DFT results

Formula & Symmetry & System & Functional & Remark & Result \\
\hline
InAl$_2$P$_2$Sb & P3m1, trigonal & - & GGA-PBEsol & - & lowest Γ-point phonon frequency excluding acoustic modes (imaginary reported as negative) 38.75 cm⁻¹ \\
Ca2Zn3S4Se & I-4m2 & - & r²SCAN+D4 & - & lowest Γ-point phonon frequency excluding acoustic modes (imaginary reported as negative) -29.55 cm⁻¹; ε$_∞$ (isotropic average) 4.720; static refractive index n(0) averaged over directions 2.173; refractive index difference n$_e$ − n$_o$ -0.023 \\
RbAuS2 & P4/mbm & - & BEEF-vdW & - & lowest Γ-point phonon frequency excluding acoustic modes (imaginary reported as negative) 25.58 cm⁻¹ \\
InAl$_5$As$_3$Bi$_3$ & P3m1, trigonal & - & GGA-PBEsol & - & lowest Γ-point phonon frequency excluding acoustic modes (imaginary reported as negative) 24.82 cm⁻¹ \\
silver(II) sulfate & P$\bar{1}$, triclinic & (010) in-plane biaxial strain of -3% & GGA-PBEsol & - & lowest Γ-point phonon frequency excluding acoustic modes (imaginary reported as negative) 67.99 cm⁻¹ \\
LaLuScCu₃ & I4/mmm & - & MACE-MPA-0 (machine-learned potential) & - & lowest Γ-point phonon frequency excluding acoustic modes (imaginary reported as negative) 24.77 cm⁻¹ \\
YScCdAg & P4mm, tetragonal & - & GGA-PBEsol & - & lowest Γ-point phonon frequency excluding acoustic modes (imaginary reported as negative) 92.46 cm⁻¹; e-ph resistivity at room temperature (I ∥ c) 76.34 μΩ·cm \\
antiperovskite Co$_3$InN & - & using the Co$_3$PdN cell parameters & GGA-PBEsol & - & lowest Γ-point phonon frequency excluding acoustic modes (imaginary reported as negative) 170.4 cm⁻¹ \\
ordered Mg$_{0.2}$Cd$_{0.4}$Zn$_{0.4}$S & Imm2, orthorhombic & (001) in-plane biaxial strain of -0.5% & GGA-PBEsol & - & lowest Γ-point phonon frequency excluding acoustic modes (imaginary reported as negative) 42.31 cm⁻¹ \\
silver aluminate & I$\bar{4}$2d, tetragonal & - & HISS & - & lowest Γ-point phonon frequency excluding acoustic modes (imaginary reported as negative) 70.33 cm⁻¹ \\
TlCu$_3$O$_2$ & P$\bar{3}$m1, trigonal & - & GGA-PBEsol & doubtful: it relaxed to a cell whose proportions differ from the given one's by over 8% & lowest Γ-point phonon frequency excluding acoustic modes (imaginary reported as negative) 41.76 cm⁻¹ \\
cubic titanium trialuminide & - & under +4.5% shear between [110] and [001] & GGA-PBEsol & - & lowest Γ-point phonon frequency excluding acoustic modes (imaginary reported as negative) 254.2 cm⁻¹ \\
LuCuO2 & R-3m & +1% biaxial strain in the (10-10) plane & GGA-PBEsol & - & lowest Γ-point phonon frequency excluding acoustic modes (imaginary reported as negative) 109.8 cm⁻¹ \\
copper(I) fluoride & I4/mmm, tetragonal & - & r²SCAN+rVV10 & - & lowest Γ-point phonon frequency excluding acoustic modes (imaginary reported as negative) 55.60 cm⁻¹ \\
Ba2TaSnO6 & P4/mmm & - & MACE-MPA-0 (machine-learned potential) & - & lowest Γ-point phonon frequency excluding acoustic modes (imaginary reported as negative) -57.53 cm⁻¹ \\
YSI & Pmmn & - & optB88-vdW & - & lowest Γ-point phonon frequency excluding acoustic modes (imaginary reported as negative) 40.21 cm⁻¹ \\